First-principles data

compound & system & functional & remark & result \\
\hline
O-vacancy defect in a-In-Ga-Zn-O of metal composition In:Ga:Zn = 10:1:1 (atomic) & O–(2 In, 2 Zn) sites, mean value & r²SCAN & a learned potential made the glass; not checked against measurements & ΔE vs the average O site for the +2 charge state -0.22 eV \\
hydrogen interstitial (H_i) in a-In-Ga-Zn-O with In:Ga:Zn = 1:3:6 & averaged over O sites coordinated by 1 In, 1 Ga and 1 Zn & r²SCAN & a learned potential made the glass; not checked against measurements & ΔE vs the average O site for the +1 charge state -0.13 eV \\